Computed values

According to r²SCAN, a randomly substituted solid solution of Mn0.125Zr0.875O2 (P2_1/c) has an atomic volume of 11.5 Å3/atom.